Computed values

- an O vacancy near the interface of monoclinic ZrO2(001) on amorphous SiO2, 6.2 Å into the amorphous SiO2 from interface 2, at a site bonded to 2 Si: r2SCAN meta-GGA (remark: one site in one model; includes a wider rearrangement of the stack; not converged with the cell's size; the same calculation in HSE06 missed its lab check) trap energy above the monoclinic ZrO₂ valence band, +2/0 transition 2.01 eV